Calculated properties

HfOF2 (amorphous), reaction Hf* + 4 F* + 3 Sn(acac)2(g) → Hf vacancy + HfF(acac)3(g) + 3 SnF(acac)(g) at a top Hf atom (originally bonded to 6 F), 1.39 nm^2 surface supercell
functional: r2SCAN+rVV10
remark: this method missed its lab check on which materials etch; one site of one small amorphous model
overall reaction energy, normalized per atom removed: 1.95 eV

CoCl2(10-14) with one added CoCl2 unit, reaction Co* + 2 Cl* + NMe3(g) → CoCl2(NMe3)(g) at the added Co atom (originally bonded to 4 Cl), 1.49 nm^2 surface supercell
functional: r2SCAN+rVV10
remark: not checked against measurements
overall reaction energy, normalized per atom removed: -0.02 eV

ScF3(100) at its sixfold site, reaction Sc* + 3 F* + 3 H(Me2amd)(g) → Sc vacancy + Sc(Me2amd)3(g) + 3 HF(g) (Me2amd = N,N'-dimethylacetamidinate) at a top Sc atom (originally bonded to 6 F), 1.62 nm² cell
functional: rev-vdW-DF2//r2SCAN+rVV10
remark: r2SCAN+rVV10 missed its lab check on which materials etch; includes a rearrangement of the surface; the vacancy's form may be peculiar to r2SCAN+rVV10
overall reaction energy, normalized per atom removed: 5.51 eV

α-AlF3(01-12) at its sixfold site, reaction Al* + 3 F* + 2 CH3SH(g) → Al vacancy + AlF(SCH3)2(g) + 2 HF(g) at a top Al atom (originally bonded to 6 F), 1.92 nm² cell
functional: HSE06-D3(BJ)//r2SCAN+rVV10
remark: r2SCAN+rVV10 missed its lab check on which materials etch
overall reaction energy, normalized per atom removed: 6.60 eV

bulk MgO [Fm-3m], etch reaction MgO(s) + 2 HCl(g) + 2 NMe3(g) → MgCl2(NMe3)2(g) + H2O(g)
functional: HSE06-D3(BJ)//r2SCAN+rVV10
remark: only r2SCAN+rVV10 has a lab check's verdict
overall reaction energy, normalized per atom removed: -0.98 eV

fluorinated (-111)-oriented slab of monoclinic HfO2 with 18.3 × 10¹⁴ fluorine atoms per cm², reaction Hf* + 4 F* + 3 H2(g) → Hf vacancy + HfH3F(g) + 3 HF(g) at a top Hf atom (originally bonded to 6 F; already out on the surface, 6.3 Å from its lattice site), reconstructed surface, 1.31 nm² cell
functional: RPBE//r2SCAN+rVV10
remark: r2SCAN+rVV10 missed its lab check on which materials etch; the surface has many rebuilt forms, and lower ones may exist; the surface is metastable, as it has a lower form
overall reaction energy, normalized per atom removed: 7.39 eV

Cl-terminated (-111) surface of monoclinic HfO2 with 9.2 Cl atoms per nm², reaction Hf* + 4 Cl* + 4 NH3(g) → Hf vacancy + Hf(NH2)4(g) + 4 HCl(g) at a top Hf atom (originally bonded to 4 O and 3 Cl), 1.31 nm^2 surface supercell
functional: HSE06-D3(BJ)//r2SCAN+rVV10
remark: r2SCAN+rVV10 missed its lab check on which materials etch; includes the strain of a crowded layer; may include a rearrangement of the surface
overall reaction energy, normalized per atom removed: 6.11 eV

Cu2O(s) [Pn-3m], etch reaction 1/2 Cu2O(s) + HCl(g) + 2 CO(g) → CuCl(CO)2(g) + 0.5 H2O(g)
functional: rev-vdW-DF2//r2SCAN+rVV10
remark: only r2SCAN+rVV10 has a lab check's verdict
overall reaction energy, normalized per atom removed: -0.96 eV

NiF2(s) [P42/mnm], etch reaction NiF2(s) + HNMe2(g) → NiF(NMe2)(g) + HF(g)
functional: HSE06-D3(BJ)//r2SCAN+rVV10
remark: only r2SCAN+rVV10 has a lab check's verdict
overall reaction energy, normalized per atom removed: 3.48 eV

(111) surface of CaF2, reaction Ca* + 2 F* + 2 Ga(NMe2)3(g) → Ca vacancy + Ca(NMe2)2(g) + 2 GaF(NMe2)2(g) at a top Ca atom (originally bonded to 7 F), 1.52 nm^2 surface supercell
functional: ωB97M-V//r2SCAN+rVV10
remark: r2SCAN+rVV10 missed its lab check on which materials etch
overall reaction energy, normalized per atom removed: 8.64 eV

β-ZrF4 (-111) surface, reaction Zr* + 4 F* + 3 HCOOH(g) → Zr vacancy + ZrF(HCOO)3(g) + 3 HF(g) at a top Zr atom (originally bonded to 6 F), 1.80 nm^2 surface supercell
functional: HSE06-D3(BJ)//r2SCAN+rVV10
remark: r2SCAN+rVV10 missed its lab check on which materials etch
overall reaction energy, normalized per atom removed: 3.02 eV

(10-10) surface of LaCl3, reaction La* + 3 Cl* + H2(g) → La vacancy + LaHCl2(g) + HCl(g) at a top La atom (originally bonded to 8 Cl), 1.96 nm^2 surface supercell
functional: HSE06-D3(BJ)//r2SCAN+rVV10
remark: r2SCAN+rVV10 missed its lab check on which materials etch
overall reaction energy, normalized per atom removed: 7.48 eV